Relaxed structures from a DFT study of the gas-phase ligand exchange MoH(O)2Br + BH3 → MoH2(O)2 + BH2Br

They can include metastable forms and fragments. Learned potentials proposed many of the starting structures.

An intermediate (1 B, 1 Br, 4 H, 1 Mo and 2 O atoms, singlet), relaxed in ωB97X-D3(BJ):
9
pbc="F F F"
Mo 0.387 0.348 -1.013
Br -1.194 1.515 -2.435
H 1.307 0.962 0.222
O 1.58 -0.402 -1.851
O -0.552 -0.601 0.31
B -0.764 -1.099 1.549
H -1.839 -1.579 1.786
H 0.952 1.904 -0.928
H 0.122 -1.049 2.36

The reactants' complex (1 B, 1 Br, 4 H, 1 Mo and 2 O atoms, singlet), relaxed in ωB97X-D3(BJ):
9
pbc="F F F"
Mo -0.023 -0.473 0.874
Br -1.354 0.153 2.76
H -1.426 -1.095 0.226
O 1.045 0.89 0.241
O 0.841 -1.851 1.084
B 0.491 0.836 -1.076
H -0.317 -0.44 -0.842
H -0.462 1.541 -1.309
H 1.205 0.439 -1.957

An intermediate (1 B, 1 Br, 4 H, 1 Mo and 2 O atoms, singlet), relaxed in ωB97X-D3(BJ):
9
pbc="F F F"
Mo 0.447 -0.892 -0.362
Br -0.813 -0.576 1.841
H 0.855 0.129 -1.649
O 1.97 -1.429 0.053
O -0.384 -2.07 -1.202
B -0.573 1.053 0.511
H -1.05 2.064 0.91
H -1.109 0.618 -0.511
H 0.657 1.103 0.408
